1. WCuO₃ in P4̄, #81, no spin: r2SCAN meta-GGA volume 14.0 Å³/atom
2. AlScZnMgS₅ in P3m1, #156: r2SCAN meta-GGA ΔH_f -1.49 eV atom⁻¹
3. WVCsO₆ in Ima2, #46: HSE06 hybrid DFT magnetization M 0.00 μ_B/atom
4. zincblende germanium carbide in F4̄3m, #216: r2SCAN+rVV10 mass density 5.93 g/cm^3, ΔE vs. competing phases 336 meV atom⁻¹, cohesive energy 5.55 eV atom⁻¹
5. NiSr₃O₅ in Immm, #71: r2SCAN+U mass density 5.37 g/cm^3, ΔE vs. competing phases 70 meV atom⁻¹, D(E_F) 0.23 per eV per atom
6. ZnLaSiSb in P4̄m2, #115: r2SCAN+rVV10 mass density 6.22 g/cm^3, ΔE vs. competing phases 86 meV atom⁻¹, cohesive energy 4.07 eV atom⁻¹, D(E_F) 0.23 per eV per atom
7. NiAgZnBi2 in P4/nmm: r2SCAN+rVV10 volume 20.2 Å³/atom
8. Bi₂O₅Se in P1, #1, no spin: r2SCAN+rVV10 mass density 8.09 g/cm^3, cohesive energy 3.97 eV atom⁻¹
9. RuNaO₃ in R3̄, #148: r2SCAN meta-GGA maximum on-site magnetic moment 1.40 Bohr magnetons, μ_0M_s 0.00 T, lowest energy among non-FM spin configurations, referenced to FM -207 meV per magnetic atom
10. ZnGe₂(NH₃)₂(CH₃)₂SeS₃ in P1, #1: G0W0@r2SCAN minimum over k of E_c(k) − E_v(k) in r2SCAN-based G0W0 5.07 eV, difference between the direct and fundamental band gaps (G0W0 from r2SCAN) 0.05 eV
11. PdAl₂O₄ (palladium aluminate) in P2₁/c, #14: r2SCAN meta-GGA volume 10.3 Å³/atom
12. Mn3SiB in Pm-3m: r2SCAN meta-GGA maximum on-site magnetic moment 3.00 Bohr magnetons, μ_0M_s 1.75 T, absolute spin polarisation at the Fermi level 13 %, lowest energy among non-FM spin configurations, referenced to FM 51.7 meV per magnetic atom
13. In₂Ir₃NiCo in P1, #1: r2SCAN meta-GGA (remark: the magnetic order is undecided) magnetization M 0.43 μ_B/atom
14. Ca₃Li₅RbB₂₁F₆ in P4/mmm, #123, temperature: 300: Boltzmann equation in PET-MAD, on a structure that the potential relaxed and DFT didn't (remark: without scattering by electrons) average lattice thermal conductivity at room temperature from the Boltzmann transport equation with a machine-learned potential 5.43 W/m·K, average lattice thermal conductivity without isotope scattering at room temperature from the Boltzmann transport equation with a machine-learned interatomic potential 6.36 W/m·K
15. Al₄Y₂Ba₆O₁₅ in C2, #5: r2SCAN meta-GGA incompressibility 104 GPa; vs experimental value: Al4Y2Ba6O15 (phase not stated): bulk modulus 89.8 GPa (ceramic)
16. MnFeAs in Cmc21, (112) surface: r2SCAN meta-GGA E_surf 0.90 J m⁻²